Simulation summary

a free-standing (111) film of 6 cation layers cut from monoclinic (P21/c) HfO2, bare; r²SCAN+rVV10 (remark: the same calculation in HSE06 missed its lab check; the k-mesh can miss a band edge); mean bulk-based ionization potential (IP) of the top and bottom surfaces: 7.38 eV
a free-standing (010) film of 6 cation layers cut from polar orthorhombic (Pca21) ZrO2, polar axis c, with 1 × (O replaced by 2 F) on each face per 27 Å² cell; HSE06 on r²SCAN+rVV10 geometries (remark: this method missed its lab check; the k-mesh can miss a band edge); mean bulk-based ionization potential (IP) of the top and bottom surfaces: 9.70 eV
a free-standing (001) film of 7 cation layers cut from monoclinic (P21/c) Hf0.5Zr0.5O2, Hf and Zr in alternate planes, bare; HSE06 on r²SCAN+rVV10 geometries (remark: not checked against measurements; the k-mesh can miss a band edge); ionization energy (IE) on the side with the higher vacuum energy: 8.02 eV; ionisation energy on the lower-vacuum-level side: 7.91 eV; electron affinity referenced to the higher of the slab's two vacuum levels: 3.08 eV; electron affinity Eea of the termination with the lower vacuum energy: 2.96 eV; calculated energy band gap (counting any surface states): 4.94 eV
free-standing TiO2(101) thin film (rutile, P42/mnm, 6 cation layers), 2×1 cell, with 2 × (O replaced by 2 F) on each face per 50 Å² cell; r²SCAN+rVV10 (remark: the same calculation in HSE06 missed its lab check; the k-mesh can miss a band edge); mean bulk-based ionization potential (IP) of the top and bottom surfaces: 8.18 eV